Calculated properties

We ran r2SCAN on neutral Si on the Ti site (site 1 of 3) in monoclinic Ti3SiO8 (Pm) (relative to the pure elements, supercell of 24 atoms) and found that its E_f is 1.27 eV. When Nb2Sn (I4/mmm) is calculated with r2SCAN, the unit cell dimension a is 3.551 Å, the c lattice constant is 9.109 Å, the density is 8.807 g cm⁻³, the average distance from each atom to its closest neighbor is 2.903 Å and the min. internuclear distance is 2.870 Å.